Calculated properties

With HSE06, we obtain for a defect pair of the oxygen vacancy and a hydrogen interstitial defect in bixbyite In2O3 (Ia-3) a binding energy (positive if they attract) (v_O(+2) + H_i(+1) → v_O–H_i(+3)) of -0.54 eV.
Calculations on Ge on Ga's site next to In on Ga's site in β-Ga2O3 (C2/m) with r²SCAN yield a binding energy (positive if they attract) (Ge_Ga(+1) + In_Ga(0) → Ge_Ga–In_Ga(+1)) of 0.03 eV.
Calculations on a defect pair of a substitutional tin dopant and a cobalt interstitial defect in Si-I with r²SCAN yield a binding energy (positive if they attract) (Sn_Si(0) + Co_i(+1) → Sn_Si–Co_i(+1)) of 0.00 eV.
With r²SCAN, we obtain for a defect pair of gallium at the hafnium position and tantalum at the hafnium position in ordered Hf0.5Zr0.5O2 (Pc) (an ordered alloy) (remark: some electrons of Ga_Hf–Ta_Hf(-4) may be the host's own; the host may rearrange around Ga_Hf–Ta_Hf(-4); some electrons of Ta_Hf(-3) may be the host's own) a binding energy (positive if they attract) (Ga_Hf(-1) + Ta_Hf(-3) → Ga_Hf–Ta_Hf(-4)) of -0.18 eV.
Calculations on a defect pair of fluorine at the oxygen position and yttrium at the hafnium position in zircon-type HfO4Si with HSE06 (remark: the host may rearrange around F_O–Y_Hf(-2); the host may rearrange around F_O(-1)) yield a binding energy (positive if they attract) (Fermi level at the conduction band's bottom) of -0.11 eV.
Calculations on a defect pair of magnesium at the hafnium position and a hydrogen interstitial defect in monoclinic HfO2 with r²SCAN (remark: the host may rearrange around Mg_Hf–H_i(+1)) yield a binding energy (positive if they attract) (Mg_Hf(0) + H_i(+1) → Mg_Hf–H_i(+1)) of 0.45 eV.
Calculations on an oxygen divacancy in alpha-Al2O3 with r²SCAN (remark: v_O–v_O(-4) may not be converged; the host may rearrange around v_O–v_O(-4)) yield a binding energy (positive if they attract) (v_O(-2) + v_O(-2) → v_O–v_O(-4)) of 1.21 eV.
Calculations on Ca on Al's site next to a vacancy of Al in wurtzite AlN (P63mc) with PBE0 (remark: Ca_Al–v_Al(+2) can rearrange into a lower defect; the host may rearrange around Ca_Al–v_Al(+2); Ca_Al–v_Al can rearrange into a lower defect; v_Al can rearrange into a lower defect) yield a binding energy (positive if they attract) (Ca_Al(+1) + v_Al(+1) → Ca_Al–v_Al(+2)) of 2.06 eV.